Simulation summary

Within PBEsol, the (001) face of ε-FeSi-type NiSi (8.9 Å thick film) is found to have a ⟨dNN⟩ of 2.310 Å, a geometric slab thickness excluding atomic radii of 7.633 Å and a shortest interatomic distance of 2.256 Å. Within PBEsol, the (0001) face of beta-Sn3N4 (3.4 Å thick film) is found to have a ⟨dNN⟩ of 2.016 Å, a geometric slab thickness excluding atomic radii of 3.022 Å and a shortest interatomic distance of 2.002 Å. Within PBE, the (001) face of FeSi-type PtAl (7.4 Å thick film) is found to have a ⟨dNN⟩ of 2.546 Å, a geometric slab thickness excluding atomic radii of 5.591 Å and a shortest interatomic distance of 2.515 Å. The (110) face of Ba2S3 (I41md) (4.2 Å thick film) was studied in r²SCAN, where its ⟨dNN⟩ equals 2.616 Å, its geometric slab thickness excluding atomic radii equals 2.055 Å and its shortest interatomic distance equals 2.110 Å. Within r²SCAN, the (11-20) surface of NiCo2Si6 (P-3m1) (5.6 Å film) is found to have a ⟨dNN⟩ of 2.279 Å, a geometric slab thickness excluding atomic radii of 3.818 Å and a shortest interatomic distance of 2.260 Å. An ultrathin sheet of GeCrTe3 (R-3) (2 monolayers) was studied in r²SCAN+D3(BJ), where its ⟨dNN⟩ equals 2.584 Å, its geometric thickness (center to center of the outermost atoms) equals 10.41 Å and its average interlayer spacing equals 6.940 Å. A (001) film of AlCu (about 13 Å thick (on the ordered crystal's own axes), with Ag for the outermost Cu) was studied in PBE, where its ⟨dNN⟩ equals 2.573 Å, its geometric thickness (center to center of the outermost atoms) equals 12.27 Å and its dNN between a substituted site and the rest of the film equals 2.651 Å. The (010) face of FeCoB2 (Pmc21) (7.8 Å thick film) was studied in PBEsol, where its ⟨dNN⟩ equals 1.907 Å, its geometric slab thickness excluding atomic radii equals 6.751 Å and its shortest interatomic distance equals 1.699 Å. Within r²SCAN, the (010) face of In3NPAs (Cm) (4.0 Å thick film) is found to have a ⟨dNN⟩ of 2.232 Å, a geometric slab thickness excluding atomic radii of 3.252 Å and a shortest interatomic distance of 2.067 Å. A sheet of GaS was studied in PBE, where its ⟨dNN⟩ equals 2.362 Å, its geometric thickness (center to center of the outermost atoms) equals 5.110 Å, its lattice parameter along the a axis equals 3.643 Å, its lattice parameter b equals 21.67 Å and its S–neighbour distance averaged over the 3 closest atoms equals 2.370 Å. Within rVV10, an ultrathin sheet of PbSiCTe (R3m) (2 monolayers) is found to have a ⟨dNN⟩ of 2.167 Å, a geometric thickness (center to center of the outermost atoms) of 12.58 Å and an average interlayer spacing of 8.331 Å. The (110) face of Fe2PtPd (Pmmm) (8.7 Å thick film) was studied in PBEsol, where its ⟨dNN⟩ equals 2.596 Å, its geometric slab thickness excluding atomic radii equals 6.512 Å and its shortest interatomic distance equals 2.585 Å. Within PBE, a (001) film of SiO2 (about 9 Å thick, with S for the outermost O) is found to have a ⟨dNN⟩ of 1.677 Å and a dNN between a substituted site and the rest of the film of 1.946 Å. Within PBEsol, the (11-20) face of CaHfO2F2 (R3m) (3.7 Å thick film) is found to have a ⟨dNN⟩ of 2.041 Å, a geometric slab thickness excluding atomic radii of 2.591 Å and a shortest interatomic distance of 1.936 Å. The (10-11) face of hexagonal GeSb2Te4 (11.2 Å thick film) was studied in PBE, where its ⟨dNN⟩ equals 2.883 Å, its geometric slab thickness excluding atomic radii equals 11.52 Å and its shortest interatomic distance equals 2.726 Å. Within PBE, the (010) face of WMoGe2Si2 (Cmmm) (4.0 Å thick film) is found to have a ⟨dNN⟩ of 2.562 Å, a geometric slab thickness excluding atomic radii of 2.711 Å and a shortest interatomic distance of 2.389 Å. The (11-20) face of PdSe (P63/mmc) (7.6 Å thick film) was studied in r²SCAN, where its ⟨dNN⟩ equals 2.540 Å, its geometric slab thickness excluding atomic radii equals 5.776 Å and its shortest interatomic distance equals 2.508 Å. Within PBEsol, the (11-20) face of In3GaN4 (R3m) (5.2 Å thick film) is found to have a ⟨dNN⟩ of 2.009 Å, a geometric slab thickness excluding atomic radii of 3.690 Å and a shortest interatomic distance of 1.848 Å. Within PBE, the (110) surface of WGeSi (I4mm) (4.6 Å film) is found to have a ⟨dNN⟩ of 2.542 Å, a geometric slab thickness excluding atomic radii of 3.032 Å and a shortest interatomic distance of 2.492 Å. The (010) face of Cd3SeTe2 (Imm2) (20.6 Å thick film) was studied in PBE, where its ⟨dNN⟩ equals 2.730 Å, its geometric slab thickness excluding atomic radii equals 18.70 Å and its shortest interatomic distance equals 2.631 Å. The (010) face of GeSc2Se2Te2 (Imm2) (8.5 Å thick film) was studied in PBEsol, where its ⟨dNN⟩ equals 2.657 Å, its geometric slab thickness excluding atomic radii equals 6.244 Å and its shortest interatomic distance equals 2.580 Å. The (11-20) face of CSi3 (P3m1) (8.5 Å thick film) was studied in r²SCAN, where its ⟨dNN⟩ equals 1.977 Å, its geometric slab thickness excluding atomic radii equals 8.332 Å and its shortest interatomic distance equals 1.772 Å. A (001) film of MgFe2O3 (about 13 Å thick, with Mn for the outermost Fe) was studied in PBEsol, where its ⟨dNN⟩ equals 2.084 Å, its geometric thickness (center to center of the outermost atoms) equals 10.96 Å and its dNN between a substituted site and the rest of the film equals 2.100 Å. Within PBE, the (10-11) face of CoAl (R-3m) (7.0 Å thick film) is found to have a ⟨dNN⟩ of 2.422 Å, a geometric slab thickness excluding atomic radii of 6.364 Å and a shortest interatomic distance of 2.392 Å.